Computed values

compound & case & theory & remark & result \\
\hline
tetragonal STO & O-site vacancy (V_O), charge +2, on the O site with 2 Ti at 1.96 Å and 4 Sr at 2.76 Å, atom: Ti with 5 O at 1.78 to 1.94 Å, 2.1 Å from the defect & DFT-r2SCAN & - & Bader charge of Ti (ground state) 2.20 e; change in the Bader charge of Ti (from the perfect crystal) -0.09 e \\
sublimation Al2(NMe2)4(Me)2(s) → Al2(NMe2)4(Me)2(g) & molecular crystal, P21/c, Z = 4 per primitive cell, hypothetical packing taken from the Ga analogue, ordered model of a disordered structure & PBE0-D4//rev-vdW-DF2 & the same calculation in rev-vdW-DF2 missed its lab check on differences between like compounds & static sublimation energy (no vibrations) 89.0 kJ/mol; sublimation enthalpy at 298 K (estimated as the static energy minus 2RT) 84.1 kJ/mol; D4 dispersion part of the static sublimation energy 101.3 kJ/mol \\
vapor-phase conversion of RhCl(CO)2 and SiH(CH3)3 into RhH(CO)2 and SiCl(CH3)3 by exchange of ligands & - & ωB97M-V//ωB97X-D3(BJ) & not checked against measurements & transition-state enthalpy at 298 K (relative to the separated reactants, singlet path, step 2 of 2) -57.7 kJ/mol \\
amorphous InGaZnO4 of low density (5.53 g/cm³) & Zn atom (bonded to 4 O; 3.67 Å from the defect) at an O vacancy (charge +2; the missing O was bonded to 2 In and 1 Zn; nearest metals In at 2.2 Å, In at 2.4 Å, Zn at 2.6 Å, Zn at 3.7 Å and Zn at 3.7 Å) & LAK on r²SCAN geometries & such values missed their lab check; a learned potential made the glass & quadrupole coupling C_Q of ⁶⁷Zn -21.3 MHz \\
reaction Al(CH2CHCH2)(N(CH3)2)* → Al(N(CH3)2)* + CH2CHCH2* on Al/Co-terminated CoAl(110) & - & rev-vdW-DF2 & this method missed its lab check & activation barrier from the adsorbed reactant 0.21 eV \\
gaseous Si(GeH3)(OMe)3 & name: (germyl)trimethoxysilane & PBE0-D3(BJ)//ωB97X-D3(BJ) & not checked against measurements; the ion is at best metastable & adiabatic electron affinity -0.45 eV; anion vertical detachment energy 0.95 eV \\
gaseous Ta(NH2) & name: amidotantalum & ωB97M-V//ωB97X-D3(BJ) & - & Ta 5d share of the extra electron's orbital in the relaxed anion 99 %; root-mean-square radius of the extra electron's orbital in the relaxed anion 1.5 Å \\
Ba-alloyed SrTiO3 perovskite with 1 Ba on the Sr sublattice per 4 formula units & (111) epilayer, in-plane strain ε_∥ = +2%, space group Pm & DFT (LDA) & not checked against measurements; for one orientation of the dopants; its symmetry isn't settled & strain energy relative to the stress-free cell 50.2 meV per formula unit; mean in-plane stress (positive if tensile) 6.5 GPa \\
P21/c monoclinic phase of HfO2 with Pr dopants at 6.25% of cation sites and charge-neutralizing O vacancies at 1.56% of sites & unstressed, disorder represented by a single Hf30Pr2O63 quasirandom cell & DFT-r2SCAN & not checked against measurements & mean optical permittivity 4.53 \\
amorphous oxide of Ga and Zn in the atomic ratio 5:1 & Ga atom (bonded to 4 O; 3.83 Å from the defect) at an O vacancy holding one H (charge -1; as H on metal; the missing O was bonded to 2 Ga and 1 Zn; nearest metals Ga at 1.2 Å, Ga at 1.8 Å, Zn at 2.5 Å, Ga at 3.3 Å and Ga at 3.3 Å) & DFT-r2SCAN & not checked against measurements; a learned potential made the glass; metals trap two of the electrons, and in HSE06 such forms are almost never as stable as charge +1; without the cell's charged background, about 0.2 eV higher per unit of positive charge; with the core hole its sign may differ & initial-state Ga 1s binding-energy shift (relative to its element's mean in the defect-free film) 0.16 eV; initial-state Ga 1s binding-energy shift (relative to the same atom without the defect) 0.01 eV \\
H/Si0.5Ge0.5(100)-(2×1) with two H per dimer, one on each atom & surface Si atom (bonded to Si and Ge, and to 2 O of the adsorbate; level with the adsorbate-free surface's top heavy atom) beside intact adsorbed O3, surface coverage 0.82 nm⁻² & r²SCAN+rVV10 & one random arrangement of the alloy; at best metastable, as a reacted form is lower; a bond of the surface opens & bond length Si-Si 2.35 Å; bond length Si-Ge 2.39 Å; bond length Si-O (to the adsorbate) 1.70 Å \\
wurtzite AlN with Mg on 16.7% of the cation sites and V on 8.33% of the cation sites & stress-free, one quasi-random Al36Mg8V4N48 cell, single domain & r²SCAN+rVV10 & - & clamped-ion piezoelectric constant e33 -0.51 C/m²; internal-strain part of the piezoelectric constant e33 2.12 C/m²; clamped-ion elastic constant C33 427 GPa \\
rock-salt magnesium oxide & Cu-on-Mg substitution (Cu_Mg), charge state -1, free-carrier scattering neglected, defect concentration 1 × 10²⁰ cm⁻³ & PBEsol (partly with r²SCAN force constants) + T-matrix and Boltzmann transport & the same calculation in r2SCAN missed its lab check on dopants that give free carriers; the defect's scattering is probably a little low & lattice thermal conductivity at 200 K 62.7 W/(m K); lattice thermal conductivity at 400 K 32.8 W/(m K); lattice thermal conductivity at 600 K 21.4 W/(m K) \\
one added water molecule (whole or as two hydroxyls) in amorphous In-Zn oxide (In:Zn = 1:2) & at a site beside a void where it rests at charge 0 as two hydroxyls, with O bonded to Zn at 1.96 Å, Zn at 1.99 Å, In at 2.21 Å, and O bonded to Zn at 1.95 Å, Zn at 2.11 Å, Fermi level at the conduction band minimum, against water vapour & HISS & a learned potential made the glass; not checked against measurements, and a related check on crystals missed; without dispersion; one site in one model & formation energy (charge 0) -0.91 eV \\
N_Co in CoSi(100) (Co/Si-terminated, site depth 4.3 Å) & N displaced from the lattice site after relaxation & BEEF-vdW on rescaled rev-vdW-DF2 geometries & the same calculation in rev-vdW-DF2 missed its lab check on pure metals; the clean slab may be magnetic & substitution energy (N taken from gaseous NH3 minus 3/2 H2, Co returned to ferromagnetic solid Co) 4.16 eV \\
wurtzite AlN with compensating vacancies on 4.17% of the cation sites and compensating vacancies on 4.17% of the N sites & stress-free, Al46N46 cell & r²SCAN+rVV10 & this method missed its lab check & electromechanical coupling kt² 7.8 % \\
Mo(110) (clean surface) & N atom (bonded to 2 H and C, and to Mo of the surface) of intact adsorbed BuNH2, surface coverage 0.89 nm⁻² & r²SCAN+rVV10 & - & bond length N-H 1.02 Å; bond length N-C 1.48 Å; bond length N-Mo (to the surface) 2.31 Å; height above the adsorbate-free surface's top heavy atom 2.4 Å \\
aqueous speciation reaction [Hf(C2H3O2)(OH)3(H2O)2] + C2H4O2 = [Hf(C2H3O2)2(OH)2(H2O)2] + H2O & ligand, in any protonation state: acetate & r²SCAN-D4/SMD//B3LYP-D4 with no outer waters & not checked against measurements, and ωB97M-V/SMD's mean absolute error on binding constants is 8.1 log units & log10 of the equilibrium constant at 25 °C 2.6 \\
amorphous multicomponent oxide with In, Ga and Zn cations in a mole ratio of 1:1:4 & O atom (neighbours Zn at 1.96 Å (which has 4 O), In at 2.07 Å (5 O), In at 2.08 Å (5 O)), quenched sample no. 4, free of defects, convolved with a 1 eV broadening function, energies calibrated on the observed peak of ZnO & LAK with a full core hole on r²SCAN geometries & not checked against measurements; a learned potential made the glass & peak cross-section of the O K-edge absorption (1st of 4 peaks) 0.79 Mb; peak cross-section of the O K-edge absorption (2nd of 4 peaks) 1.00 Mb; peak cross-section of the O K-edge absorption (3rd of 4 peaks) 0.48 Mb; peak cross-section of the O K-edge absorption (4th of 4 peaks) 0.38 Mb \\
the reaction Al(CH3CH(CH3)O)Cl2* → AlCl2* + CH3CH(CH3)O* on Al-terminated Al3Ti(110) & - & harmonic transition-state theory on optB88-vdW//rev-vdW-DF2 & the same calculation in rev-vdW-DF2 missed its lab check on barriers & log10 of the forward rate constant in s⁻¹ (200 °C) 3.6; log10 of the forward rate constant in s⁻¹ (300 °C) 5.2; log10 of the forward rate constant in s⁻¹ (400 °C) 6.3; log10 of the backward rate constant in s⁻¹ (300 °C, per site at unit coverages) 9.4; log10 of the reaction probability per collision from the gas (300 °C) 0.0 \\
gas-phase abstraction reaction of H atoms with ScCl3 to give ScCl2 and HCl & - & r²SCAN-D4//ωB97X-D3(BJ) & the same calculation in ωB97M-V missed its lab check on activation energies; the saddle lies below the separated products & activation enthalpy at 298 K (from separated reactants, doublet path) 8.4 kJ/mol \\
reaction Ta((CH3)3CN)(N(CH3)2)* → Ta(N(CH3)2)* + (CH3)3CN* on N-terminated ε-TaN(10-11) & - & rev-vdW-DF2 & this method puts whole depositions too far uphill & reaction energy (each species adsorbed separately) 0.23 eV \\
amorphous multicomponent oxide with In, Ga and Zn cations in a mole ratio of 2:1:3 & O atom (bonded to 2 In and 1 Zn; 2.72 Å from the defect) at an O vacancy (charge +2; the missing O was bonded to 2 In and 1 Zn; nearest metals Zn at 2.1 Å, In at 2.2 Å, In at 2.3 Å, In at 3.3 Å and Zn at 3.5 Å) & DFT-r2SCAN & such values missed their lab check; a learned potential made the glass & quadrupole coupling C_Q of ¹⁷O 5.83 MHz; field-gradient asymmetry η 0.88 \\
the gas-phase reaction InH2(NMe2) → InH3 + MeN=CH2 & - & PBE0-D3(BJ) & not checked against measurements & activation enthalpy at 298 K (one step) 140.0 kJ/mol; activation entropy at 298 K and 1 bar (one step) 3 J/(mol K) \\